First-principles data

With r²SCAN, we obtain for an In atom (bonded to 4 O; 3.52 Å from the defect) at an O vacancy (charge 0; the missing O was bonded to 2 In, 1 Ga and 1 Zn; nearest metals Zn at 1.8 Å, In at 1.9 Å, In at 2.7 Å, Ga at 3.3 Å and Ga at 3.5 Å) in amorphous InGaZnO4 generated with a cooling rate of 270 K/ps (remark: such values missed their lab check, which had only other elements; a learned potential made the glass; includes a lasting rearrangement of the glass) a quadrupole coupling C_Q of ¹¹⁵In of -139 MHz and a field-gradient asymmetry η of 0.78. Calculations on Mo(CO)6 adsorbed on a full inhibitor layer of 2,2,6,6-tetramethyl-3,5-heptanedione (enol) (bound by Hthd + OH* → C11H19O2* + H2O; 1.4 per nm²) on OH-terminated amorphous SiO2 (4.1 OH nm⁻²) (supercell area 1.45 nm², p_gas = 10 Pa) with transition-state theory on ωB97M-V//r2SCAN+rVV10 (remark: not checked against measurements; one patch of a glass that a learned potential made; the reference layer relaxed to a lower form; the slab has a lower form; with estimated vibrations) yield a log10 of the equilibrium fractional coverage by the intact molecule, ignoring reactions (250 °C) of -7.1.